Computed values

We ran r²SCAN on Mg2HgTeSSe (space group No. 6) (remark: doubtful: it includes the strain energy of another functional's geometry) and found that its ΔH_mix relative to HgMg2S2Se (P3m1) and HgMg2Te2Se (P3m1) is 14.20 meV atom⁻¹.
When Ga2Al2N2PSb (space group No. 38) is calculated with HSE, the computed energy gap is 0.00 eV.